| Formula | System | Method | Remark | Adsorption energy of the intact molecule, negative when bound [eV] |
|---|---|---|---|---|
| methylated amorphous SiO2 as a model for SiOCH, with 2.8 Si–CH3 nm⁻² and 1.4 OH nm⁻² | SiH2I2 adsorbed, slab cell with a surface area of 1.45 nm² | HSE06-D3(BJ)//r2SCAN+rVV10 | not checked against measurements; one patch of a glass that a learned potential made; the slab may have a lower form | -0.85 |
| clean (110) facet of W | (tert-butylimido)tris(dimethylamido)tantalum adsorbed on a full inhibitor layer of (dimethylamino)trimethylsilane (bound by SiMe3(NMe2) → SiC5H14N* + ½ H2; 2.0 per nm²), slab cell with a surface area of 1.48 nm² | rev-vdW-DF2//r2SCAN+rVV10 | not checked against measurements | -0.63 |
| bare Cu(111) | H2O adsorbed on a full inhibitor layer of hexafluoroacetylacetone (enol) (bound by Hhfac → C5HO2F6* + ½ H2; 2.7 per nm²), 1.48 nm² cell | RPBE//r2SCAN+rVV10 | r2SCAN+rVV10 missed its lab check on layers' densities and losses; includes a rearrangement of the surface | 0.08 |
| (0001) surface of β-Si3N4 with 6.0 OH and 6.0 NH groups per square nanometre | acetylacetone (enol) adsorbed, slab cell with a surface area of 1.50 nm² | optB88-vdW//r2SCAN+rVV10 | not checked against measurements; the slab has a lower form | -0.90 |
| clean (0001) facet of Ru | (1-ethyl-1,4-cyclohexadiene)(ethylbenzene)ruthenium adsorbed on a full inhibitor layer of pyridine (bound by pyridine → pyridine*; 2.5 per nm²), slab cell with a surface area of 1.57 nm² | rev-vdW-DF2//r2SCAN+rVV10 | not checked against measurements | -0.91 |
| bare TiN(100) slab | tricarbonyl(trimethylenemethane)ruthenium adsorbed on a full inhibitor layer of 1-hexyne (bound by BuCCH → C6H9* + ½ H2; 5.6 per nm²), slab cell with a surface area of 1.78 nm² | rev-vdW-DF2//r2SCAN+rVV10 | not checked against measurements; its electronic state is in doubt | -0.35 |
| non-crystalline Al2O3 with 7.2 surface OH groups per square nanometer | ethanethiol adsorbed, slab cell with a surface area of 1.11 nm² | ωB97M-V//r2SCAN+rVV10 | not checked against measurements; one patch of a glass that a learned potential made; the slab has a lower form | -0.86 |
| hydroxylated (-111) surface of monoclinic ZrO2, with 4.5 bridging OH groups per nm² | H2 adsorbed on a full inhibitor layer of bis(dimethylamino)dimethylsilane (bound by SiMe2(NMe2)2 + H* → SiC4H12N* + C2H7N; 2.3 per nm²), slab cell with a surface area of 1.33 nm² | r2SCAN+rVV10 | this method missed its lab check on layers' densities and losses | -0.13 |
| clean (111) facet of Pt | butylphosphonic acid adsorbed, slab cell with a surface area of 1.07 nm² | optB88-vdW//r2SCAN+rVV10 | not checked against measurements; its electronic state is in doubt | -1.41 |
| bare Mo(110) | bis(tert-butylimido)bis(dimethylamido)molybdenum adsorbed on a full inhibitor layer of acetylacetone (enol) (bound by Hacac → C5H7O2* + ½ H2; 3.3 per nm²), 1.54 nm² cell | rev-vdW-DF2//r2SCAN+rVV10 | not checked against measurements | -0.64 |
| a-Si2N2O (NH2: 1.7 nm⁻², OH: 3.4 nm⁻², NH: 3.4 nm⁻²) | Mo(CO)6 adsorbed, slab cell with a surface area of 1.18 nm² | optB88-vdW//r2SCAN+rVV10 | not checked against measurements; one patch of a glass that a learned potential made; the slab has a lower form | -0.74 |
| non-crystalline HfO2 with 6.7 surface OH groups per square nanometer | methoxo(methyl)bis(methylcyclopentadienyl)hafnium adsorbed on a full inhibitor layer of butanethiol (bound by BuSH + OH* → C4H9S* + H2O; 3.3 per nm²), slab cell with a surface area of 1.19 nm² | HSE06-D3(BJ)//r2SCAN+rVV10 | not checked against measurements; one patch of a glass that a learned potential made | -1.09 |
| clean C54-TiSi2(001) | MoF6 adsorbed, slab cell with a surface area of 1.57 nm² | optB88-vdW//r2SCAN+rVV10 | not checked against measurements; a lower, reacted state exists; includes a rearrangement of the surface; the adsorbed molecule has a nearly broken bond; the slab has a lower form | -4.14 |
| native copper oxide modeled as Cu2O(100) with 5.6 bridging OH nm⁻² | tetrakis(dimethylamido)hafnium adsorbed on a full inhibitor layer of bis(dimethylamino)dimethylsilane (bound by SiMe2(NMe2)2 + H* → SiC4H12N* + C2H7N; 1.4 per nm²), slab cell with a surface area of 1.43 nm² | HSE06-D3(BJ)//r2SCAN+rVV10 | not checked against measurements | -1.01 |
| non-crystalline TiO2 with 4.1 surface OH groups per square nanometer | MoO2Cl2 adsorbed on a full inhibitor layer of acetic acid (bound by AcOH + OH* → C2H3O2* + H2O; 4.1 per nm²), less one molecule per cell,, slab cell with a surface area of 1.46 nm² | optB88-vdW//r2SCAN+rVV10 | not checked against measurements; one patch of a glass that a learned potential made | -0.98 |
| wurtzite-type CoO(0001) surface with a bridging OH coverage of 5.7 nm⁻² (model of the native oxide of Co) | tetraisopropoxohafnium adsorbed, slab cell with a surface area of 1.40 nm² | HSE06-D3(BJ)//r2SCAN+rVV10 | not checked against measurements; includes a rearrangement of the surface | -2.81 |
| amorphous Ta2O5 with 4.7 OH per nm² | bis(ethylcyclopentadienyl)ruthenium adsorbed on a full inhibitor layer of acetylacetone (enol) (bound by Hacac + OH* → C5H7O2* + H2O; 3.1 per nm²), less one molecule per cell,, 1.27 nm² cell | HSE06-D3(BJ)//r2SCAN+rVV10 | not checked against measurements; one patch of a glass that a learned potential made; the slab has a lower form | -1.20 |
| amorphous WO3 with 4.1 OH/nm² (model of the native oxide on W) | MoO2Cl2 adsorbed on a full inhibitor layer of butanethiol (bound by BuSH + OH* → C4H9S* + H2O; 4.1 per nm²), less one molecule per cell,, slab cell with a surface area of 1.46 nm² | rev-vdW-DF2//r2SCAN+rVV10 | not checked against measurements; includes a rearrangement of the surface; one patch of a glass that a learned potential made | -0.74 |